DFT results

the gas-phase reaction AsCl2I → AsCl2 + I; PBE0-D3(BJ); reactant As-I distance to the leaving group 2.548 angstrom; total Wiberg-Mayer bond order to the leaving ligand 1.00; relaxed stretching force constant of the bond being broken 153 N/m; total Bader charge of the departing ligand in the reactant complex -0.21 e; vertical electronic dissociation energy (unrelaxed fragments) 223 kJ/mol